Simulation summary

## hydroxylated (010) face of beta-Ga2O3 bearing 5.8 terminal and 5.8 bridging OH groups per square nanometer, surface Ga atom (bonded to 5 O, and to F of the adsorbate; 1.9 Å below the adsorbate-free surface's top heavy atom; Ga-O 1.88 to 2.07 Å, Ga-adsorbate F 2.14 Å) beside intact adsorbed MoF6, at a coverage of 0.73/nm²
HSE06 ΔSCF on r2SCAN+rVV10 geometries results
remark: its lab check passed, but had no case like this; its calibration, in a metal, may not carry over; at best metastable, as a reacted form is lower; a bond of the surface opens
EB(Ga 2p3/2) (adsorbate-free surface E_vac = 0, calibrated to one experimental line): 1122.76 eV

## GaN(10-10) with one NH2 adsorbed at each top-layer Ga site and one H at each top-layer N site, surface Ga atom (bonded to 3 N, and to N of the adsorbate; 1.8 Å below the adsorbate-free surface's top heavy atom) beside the adsorbed product of the step NH2* + N2H4 → NHNH2* + NH3, at a coverage of 1.01/nm²
PBEsol ΔSCF on r2SCAN+rVV10 geometries results
remark: its lab check passed, but had no case like this; its calibration, in a metal, may not carry over; the product may have lower forms
EB(Ga 2p3/2) (adsorbate-free surface E_vac = 0, calibrated to one experimental line): 1120.93 eV

## amorphous InGaZnO4 with 6.9 OH groups/nm², surface Ga atom (bonded to 5 O; 4.4 Å below the adsorbate-free surface's top heavy atom) beside intact adsorbed Pt(MeCp)Me3, at a coverage of 0.86/nm²
HSE06 ΔSCF on r2SCAN+rVV10 geometries results
remark: its lab check passed, but had no case like this; one small patch, and a learned potential made the glass; the surface is metastable, as it has a lower form; partly dissociated, with a bond stretched by over 18%; its calibration, in a metal, may not carry over; a bond of the surface opens
EB(Ga 2p3/2) (adsorbate-free surface E_vac = 0, calibrated to one experimental line): 1122.19 eV

## bare GaAs(110), surface Ga atom (bonded to 3 As, and to Cl and Zr of the adsorbate; 0.6 Å below the adsorbate-free surface's top heavy atom) beside intact adsorbed ZrCl4, coverage 0.74 per nm²
PBEsol ΔSCF on r2SCAN+rVV10 geometries results
remark: its lab check passed, but had no case like this; its calibration, in a metal, may not carry over
EB(Ga 2p3/2) (adsorbate-free surface E_vac = 0, calibrated to one experimental line): 1121.90 eV

## bare Si(111), with adatoms and rest atoms (2×2), Ga atom (in C2H6Ga; bonded to 2 C, and to Si of the surface) of reacted GaMe3 (split into C2H6Ga (on Si) and CH3 (on Si)), coverage 0.65 per nm²
HSE06 ΔSCF on r2SCAN+rVV10 geometries results
remark: its lab check passed, but had no case like this; the real surface's full reconstruction is left out; its calibration, in a metal, may not carry over; other products may be lower
EB(Ga 2p3/2) (adsorbate-free surface E_vac = 0, calibrated to one experimental line): 1122.05 eV